DFT results

Formula	System	Functional	Quadrupole coupling eQVzz/h of ⁶⁹Ga [MHz]	Field-gradient asymmetry η	Net spin on the atom (in its Voronoi cell) [electrons]	Net s spin on the atom (in its PAW sphere) [electrons]	Net p spin on the atom (in its PAW sphere) [electrons]	Net d spin on the atom (in its PAW sphere) [electrons]
α-GaN	(H_i + N_i) complex, charge +1, spin 1/2, about C1 symmetry, nucleus: Ga with 4 N at 1.91 to 1.92 Å, 1.91 Å from the atom with the most spin	hybrid DFT (HSE06)	22.0	0.18	-0.004	-0.004	-0.011	0.006